## Ni3PtO6 in R3
r2SCAN+U results
magnetization M: 0.4 μB/atom

## HoCsSiS<sub>4</sub> in P2<sub>1</sub>2<sub>1</sub>2<sub>1</sub>, orthorhombic
r2SCAN+rVV10 results
EFG V<sub>zz</sub> (Cs): 7.01 ×10²¹ V/m²
quadrupole asymmetry parameter for cesium: 0.30
Cs quadrupolar coupling magnitude: 0.582 MHz
max. NQR freq. (Cs): 0.124 MHz
EFG V<sub>zz</sub> (Si): -1.13 ×10²¹ V/m²
quadrupole asymmetry parameter for silicon: 0.63